PET-OMat-S (machine-learned potential) gives ordered Ta0.5Nb0.5N [Pmma] (3:3 superlattice) a formation energy of -1.1 eV per atom.
r2SCAN+SOC gives AlZnAuCuSc4 [R-3m] (2:2 superlattice) (remark: doubtful: it includes the strain energy of another functional's geometry) a formation energy of -0.5 eV per atom.
PBEsol gives Ni3Fe2Ca [P6/mmm] a formation energy of 0.0 eV per atom.
PBEsol gives InAgSeS [Pc] (2:2 superlattice) a formation energy of -0.3 eV per atom.
PBEsol predicts that GaInHgS4 [I-4] (1:1 superlattice) has a formation energy of -0.5 eV per atom.
r2SCAN-L gives Cr2CoB2 [Immm] (remark: doubtful: it includes the strain energy of another functional's geometry) a formation energy of -0.3 eV per atom.
r2SCAN gives RhNiTa2 [Pmm2] (3:3 superlattice) a formation energy of -0.3 eV per atom.
PBEsol gives Cu3Pd [I4/mmm] a formation energy of -0.1 eV per atom.
OFR2 predicts that CdPd2W [R-3m] (remark: doubtful: it includes the strain energy of another functional's geometry) has a formation energy of 0.0 eV per atom.
PET-OMat-S (machine-learned potential) predicts that TaV5 [P-3m1] has a formation energy of 0.0 eV per atom.
r2SCAN gives Cr8NbTaHf2 [P-4m2] (1:1 superlattice) a formation energy of 0.1 eV per atom.
r2SCAN predicts that Nb2Hf2C2SeS [P3m1] (2:2 superlattice) has a formation energy of -1.2 eV per atom.
r2SCAN predicts that IrRuGaTi [R-3m] (4:4 superlattice) has a formation energy of -0.7 eV per atom.
PBEsol predicts that Be8CoIrAl2 [P-4m2] (2 + 2 superlattice) has a formation energy of -0.5 eV per atom.
WC predicts that Ga2Pt4VZr [P-3m1] (2:2 superlattice) (remark: doubtful: it includes the strain energy of another functional's geometry) has a formation energy of -0.7 eV per atom.
Measurements on PdSi (Pnma) find a formation enthalpy of -54 kJ/mol, or -0.28 eV/atom. AM05 predicts that MnP-type palladium monosilicide (remark: doubtful: it includes the strain energy of another functional's geometry) has a formation energy of -0.6 eV per atom.
PET-OMAD-S+D3(BJ) (machine-learned potential) predicts that ScLuH2Br4 [P-3m1] (2:2 superlattice) has a formation energy of -1.6 eV per atom.
LDA predicts that MgPtAl [P63/mmc] (remark: doubtful: it includes the strain energy of another functional's geometry) has a formation energy of -0.8 eV per atom.
RPA@r2SCAN gives Ag2CaSrP2 [P-3m1] a formation energy of -0.8 eV per atom.
Experiment gives Mn2B (I4/mcm) a formation enthalpy of -91.6 kJ/mol (tetragonal, 298 K). PBEsol predicts that Mn2B (dimanganese boride) [I4/mcm] has a formation energy of -0.5 eV per atom.
PBEsol predicts that TiZrHf2N2 [Pm] (1:1 superlattice) has a formation energy of -1.4 eV per atom.
Measurements on NbCr2 (Fd-3m) find a formation enthalpy of -20.9 kJ/mol, or -0.0722 eV/atom. RPA@r2SCAN predicts that C15 NbCr2 [Fd-3m] has a formation energy of -0.1 eV per atom.
HSE06 predicts that Pb2PtYb [P4/mmm] (remark: doubtful: it includes the strain energy of another functional's geometry) has a formation energy of -0.4 eV per atom.
SevenNet-0 (machine-learned potential) predicts that AlTi2O [P6_3/mmc] has a formation energy of -1.4 eV per atom.